{"formula": "Y3Zn2In9", "sg": "Immm", "xc": "r2SCAN", "mean Bader atomic volume of yttrium [Å3]": 18.8, "mean Bader atomic volume of zinc [Å3]": 18.8, "mean Bader atomic volume of indium [Å3]": 26.8}